First-principles data

formula, space group, method, remark, result, measured
Sr2AlO3, Immm, r2SCAN meta-GGA, -, enthalpy of formation -2.8 eV/atom, -
LuZrCN, R3m, r2SCAN meta-GGA, -, computed energy gap 0.0 eV, -
Mn4Ni2Cu2N, I4/mmm, r2SCAN meta-GGA, -, highest magnetic moment on any atom 3.30 μB; saturation magnetisation μ_0M_s 0.06 T; magnitude of the spin polarisation P at the Fermi energy 3 %; energy of the lowest non-ferromagnetic order relative to the ferromagnetic state -72 meV per magnetic atom, -
Cu2NiO3, P-1, r2SCAN+U, -, highest magnetic moment on any atom 1.66 μB; saturation magnetisation μ_0M_s 0.00 T; energy of the lowest non-ferromagnetic order relative to the ferromagnetic state -44 meV per magnetic atom, -
CoNiB(310) surface, P4/mbm, r2SCAN meta-GGA, -, work function φ 4.7 eV, -
Bi2MnO4, P21/c, HSE06 hybrid DFT, -, computed energy gap 2.5 eV, -
YAgTa2Te6, P-1, r2SCAN+rVV10, -, mass density 7.73 g cm⁻³; decomposition energy (negative if stable) 39 meV atom⁻¹; Fermi-level density of states 0.33 per eV per atom, -
CsPtAg, P42/mmc, r2SCAN meta-GGA, the magnetic order is undecided, highest magnetic moment on any atom 0.27 μB; saturation magnetisation μ_0M_s 0.03 T; magnitude of the spin polarisation P at the Fermi energy 78 %; energy of the lowest non-ferromagnetic order relative to the ferromagnetic state 0.0 meV per magnetic atom, -
NiAs-type BaO, P63/mmc, HSE06 hybrid DFT, -, computed min. direct gap 3.84 eV, "BaO (NaCl type, Fm-3m): smallest direct gap 3.98 eV (single crystal, 2 K, direct gap at X point)"
Sc2Ti3Be2B8N2, P-3m1, DFT (PBEsol), -, computed energy gap 0.0 eV, -
Zn2BeO3, C2/c, r2SCAN meta-GGA, -, mass density 4.94 g cm⁻³; decomposition energy (negative if stable) 103 meV atom⁻¹; E_coh 4.52 eV/atom, -
AgCuSb2Te2S2, Pmn21, vdW-DF3-opt2, -, atomic volume 26 Å³/atom, -
GaTiN2, P3m1, r2SCAN meta-GGA, -, enthalpy of formation -1.2 eV/atom, -
Sc2B, P-6m2, r2SCAN meta-GGA, -, mass density 3.24 g cm⁻³; decomposition energy (negative if stable) 15 meV atom⁻¹; E_coh 5.19 eV/atom; Fermi-level density of states 0.52 per eV per atom, -
Li3CaCuTe3, P21/m, r2SCAN+rVV10, -, modulus of rigidity (G) 23 GPa; Young modulus 58 GPa, -
NaCuO2H, P3m1, "a learned potential, on a structure that the potential relaxed and DFT didn't", -, "mean atomic volume of the structure optimised with a machine-learned potential and not with DFT 9.74 Å³/atom; energy of formation ΔEf from a machine-learned interatomic potential at the geometry optimized with that potential rather than DFT -0.990 eV/atom; ML-potential decomposition energy (negative if stable, structure relaxed by the potential and not by DFT) 222 meV atom⁻¹", -